DFT results

## BiZnCu$_6$ (#25)
DFT (PBE) results
cell volume per atom: 14.5 A^3/atom

## HfC (hafnium(IV) carbide) (#186)
DFT (PBE) results
remark: doubtful
static k value: 21.1

## HgZnSTe (R3m)
PET-OMat-S (machine-learned potential) results
cell volume per atom: 28.2 A^3/atom

## InGa2AlSe6 (R3)
DFT (PBE) results
remark: doubtful
DOS within ~0.2 eV of E$_F$: 0.021 states/eV per atom

## MoRe$_2$O$_9$ (#123)
DFT (r2SCAN) results
DOS within ~0.4 eV of E$_F$: 0.164 states/eV per atom

## tetragonal PbTiO3 (P4mm), +0.5% biaxial strain in the (001) plane
GW (G0W0@LDA) results
computed smallest direct gap: 4.424 eV

## ZnTe (F-43m), at 2 GPa
GW (G0W0@PBE) results
computed energy gap: 1.98 eV
experiment: ZnTe (cubic, F-43m) at ambient pressure: band gap 2.28 eV (300 K, direct)

## SnZnTa$_2$ (#47), under biaxial strain of +0.8% in the (001) plane
DFT (PBE) results
remark: doubtful
mean Fermi velocity ⟨v$_F$⟩: 4.366 10⁵ m/s

## TlAlPAs (Pmm2)
DFT (PBE) results
computed energy gap: 0.00 eV

## Al$_3$Ga$_4$P$_7$ (#8), in the Ga$_4$Al$_3$As$_7$ lattice
DFT (PBEsol) results
mean NN distance: 2.454 Å
mean P-site bond distance (CN = 4): 2.456 Å

## La$_2$Si$_2$O$_7$ (lanthanum pyrosilicate) (#36)
DFT (PBEsol) results
electron band mass: 0.96 m0

## fluorite-type PtGa2 (Fm-3m)
DFT (PBEsol) results
remark: doubtful
mass per unit volume: 10.71 g/cm^3

## ZnSnN2 (Pca21)
PET-OMAD-S (machine-learned potential) results
cell volume per atom: 13.5 A^3/atom

## ordered Ge$_{0.25}$Si$_{0.75}$ (#156), under biaxial strain of -1.2% in the (0001) plane
DFT (PBE) results
strain component in the direction normal to (0001): 0.359 %

## rock-salt CsCl (Fm-3m)
GW (G0W0@PBE) results
computed smallest direct gap: 7.688 eV
experiment: CsCl (Pm-3m): band gap 8.0 eV

## wurtzite gallium(III) antimonide
DFT (PBE) results
compression modulus: 45 GPa
experiment: GaSb (F-43m): bulk modulus 56.4 GPa (single crystal, 298 K, from single-crystal elastic constants)

## In$_3$O$_4$Br (#123), in the In$_3$O$_4$Cl lattice
DFT (PBEsol) results
remark: doubtful
DOS within ~0.2 eV of E$_F$: 0.054 states/eV per atom

## HfZrTi2O8 (P2), +1.5% uniaxial strain along [010], other dimensions held
DFT (r2SCAN) results
electron band mass: 2.04 m0

## anatase titanium(IV) oxide (#141), under biaxial strain of +1.6% in the (100) plane
DFT (PBE) results
electron band mass: 0.63 m0
experiment: unstrained TiO2 (anatase, I41/amd): electron mass 1 m_e (approximate)

## thortveitite-type YDS
HSE06@PBE results
computed energy gap: 6.69 eV

## CaLiP (#189), under biaxial strain of +2% in the (0001) plane
HSE06@PBE results
computed energy gap: 2.36 eV

## HfSSe (#164), pressure: 2 GPa
rev-vdW-DF2 results
Hill-averaged shear modulus G$_H$: 33.13 GPa
VRH Young's modulus: 81.62 GPa
elastic stiffness constant C$_{11}$: 137.6 GPa
elastic stiffness constant C$_{12}$: 28.40 GPa
elastic stiffness constant C$_{13}$: 19.77 GPa
elastic stiffness constant C$_{33}$: 70.45 GPa

## MoNb$_3$Se$_8$ (#25), under biaxial strain of -1.5% in the (010) plane
rev-vdW-DF2 results
cell volume per atom: 21.2 A^3/atom

## Ca3BiPO7 (I4mm)
DFT (PBE) results
enthalpy of formation: -2.09 eV per atom